compound & system & method & remark & energy of the pre-reaction complex relative to the gas-phase molecule and the bare glass [eV] \\
\hline
organosilicate glass (SiCOH) with two methyl groups to three Si (modelled as Si27C18O45H54) & reaction Si-O + H2 → Si-H + H-O of one molecule with one Si-O bond, at one 1.63 Å bond picked for a low transition state, with the attacked Si bonded to 3 O and 1 C, and the leaving O to 2 Si at an angle of 134° to the bond & rev-vdW-DF2 on r²SCAN+rVV10 geometries & not checked against measurements; the glass is a bond-switching model & 0.07 \\
a-SiCN:H (39 at.% H, Si36N22C28H54) & reaction Si-CH3 + H2O → Si-OH + CH4 of one molecule with one Si-CH3 bond, one bond selected for low E_TS, r = 1.87 Å, θ(Si–C–X) = 109°/110°/114°, nearest neighbors of attacked Si: 2 N and 2 C, of leaving C: 3 H and 1 Si & rev-vdW-DF2 on r²SCAN+rVV10 geometries & not checked against measurements; the glass is a bond-switching model & -0.52 \\